formula, symmetry, method, remark, result
Ni2CuGa, I4/mmm, hybrid DFT (HSE06), -, formation enthalpy -0.28 eV per atom
Ti3Zr3Ge2P, P-62m, BEEF-vdW, -, computed energy band gap 0.00 eV
Pd2YMg2, I4/mmm, HISS, without LO-TO splitting, ω_max(Γ) 336 1/cm
PbZn2SeTe2, P3m1, hybrid DFT (HSE06), -, computed energy band gap 0.00 eV